{"formula": "Mg3NH3", "sg": "Pm-3m", "case": "neutral Mg vacancy, 56-atom cell", "xc": "r2SCAN+D3(BJ)", "remark": "doubtful", "total magnetic moment per cell [Bohr magnetons]": 2}
{"formula": "K2MnS2", "sg": "Ibam", "case": "As substituting for S, 12.5% As", "xc": "GGA-PBE", "remark": "not the ground state", "total magnetic moment per cell [Bohr magnetons]": 19, "largest atomic spin magnetic moment [Bohr magnetons]": 4.040}
{"formula": "SnZrGe2Si2N8", "sg": "Pm", "case": "B incorporated on the Ge sublattice (B_Ge) (site 1 of 2), 1 in 6", "xc": "HSE06+D3(BJ)", "total magnetic moment per cell [Bohr magnetons]": 1, "largest atomic spin magnetic moment [Bohr magnetons]": 0.404}
{"formula": "ordered BaZr0.5Ti0.5O3", "sg": "Fm-3m", "case": "neutral Ti-on-Ba antisite defect (Ti_Ba), 30-atom cell", "xc": "PBE+U", "remark": "doubtful: the moment doesn't fit the electron count, so bands are partly filled on this k-mesh", "total magnetic moment per cell [Bohr magnetons]": 1.875, "largest atomic spin magnetic moment [Bohr magnetons]": 1.073}
{"formula": "alpha-quartz SiO2", "sg": "P3221", "case": "B incorporated on the Si sublattice (B_Si), 1 in 9", "xc": "r²SCAN", "total magnetic moment per cell [Bohr magnetons]": 1, "largest atomic spin magnetic moment [Bohr magnetons]": 0.225}
{"formula": "GeSi2N4", "sg": "Cc", "case": "neutral N-site vacancy (V_N) (site 2 of 4), 28-atom cell", "xc": "PBE+D3(BJ)", "total magnetic moment per cell [Bohr magnetons]": 1, "largest atomic spin magnetic moment [Bohr magnetons]": 0.252}
{"formula": "ordered Ga0.5Al1.5O3", "sg": "R3", "case": "neutral Ga-site vacancy (V_Ga), 40-atom cell", "xc": "GGA-PBEsol", "total magnetic moment per cell [Bohr magnetons]": 3, "largest atomic spin magnetic moment [Bohr magnetons]": 0.293}
{"formula": "TiSiC2", "sg": "P3m1", "case": "neutral C-site vacancy (V_C) (next to 1 Si and 3 Ti), 36-atom cell", "xc": "DFT-LDA", "remark": "doubtful", "total magnetic moment per cell [Bohr magnetons]": 0.335, "largest atomic spin magnetic moment [Bohr magnetons]": 0.045}